Compound & Case & Theory & Remark & In 1s BE shift (initial state only) vs. mean In BE of the defect-free film [eV] & Initial-state contribution to the In 1s binding energy shift, referenced to the same atom with no defect present [eV] \\
\hline
amorphous In-Ga-Zn oxide (In:Ga:Zn = 1:2:1) & In atom (neighbours O at 2.06, 2.12, 2.18, 2.31 and 2.63 Å; H at 1.76 Å; nearest metal Ga at 3.12 Å; 1.76 Å from the defect) at an O vacancy with two H 2.2 and 4.7 Å away (charge +2; as one H on metal and a hydroxyl; the missing O was bonded to 2 In, 1 Ga and 1 Zn; the metals nearest to the vacant site are Zn at 2.0 Å, Ga at 2.1 Å, In at 2.5 Å, In at 2.9 Å and Ga at 3.2 Å) & r2SCAN & not checked against measurements; a learned potential made the glass; without the cell's charged background, about 0.2 eV higher per unit of positive charge; with the core hole its sign may differ & 0.20 & 0.28 \\
amorphous 3:2:1 indium-gallium-zinc oxide & In atom (neighbours O at 2.05, 2.06, 2.15, 2.18 and 2.28 Å; nearest metal Ga at 2.86 Å; 2.43 Å from the defect) at an O vacancy (charge +2; the missing O was bonded to 4 In; nearest metals In at 2.3 Å, In at 2.4 Å, In at 2.6 Å, In at 2.7 Å and Ga at 3.3 Å) & r2SCAN & not checked against measurements; a learned potential made the glass; the structure isn't a minimum in HSE06; without the cell's charged background, about 0.2 eV higher per unit of positive charge; with the core hole its sign may differ & 0.58 & 0.41 \\
amorphous In-Zn oxide (In:Zn = 2:1) & In atom (bonded to 5 O; 3.52 Å from the defect) at an O vacancy holding one H (charge -1; as H on metal; the missing O was bonded to 3 In; nearest metals In at 1.8 Å, In at 2.0 Å, In at 3.0 Å, In at 3.5 Å and Zn at 3.5 Å) & r2SCAN & not checked against measurements; a learned potential made the glass; it may ionize in a larger cell; metals trap two of the electrons, and in HSE06 such forms are almost never as stable as charge +1; includes a lasting rearrangement of the glass; without the cell's charged background, about 0.2 eV higher per unit of positive charge; with the core hole its sign may differ & 0.32 & 0.12 \\
amorphous indium gallium oxide with an atomic In:Ga ratio of 3:1 & In atom (bonded to 5 O; to 6 O without the defect; 2.72 Å from the defect) at interstitial H (charge -1; as a hydroxyl; nearest metals Ga at 2.3 Å, In at 2.7 Å, In at 2.8 Å, In at 2.9 Å and In at 3.1 Å) & r2SCAN & not checked against measurements; a learned potential made the glass; metals trap two of the electrons, and in HSE06 such forms are almost never as stable as charge +1; includes a lasting rearrangement of the glass; without the cell's charged background, about 0.2 eV higher per unit of positive charge; with the core hole its sign may differ & 0.29 & 0.16 \\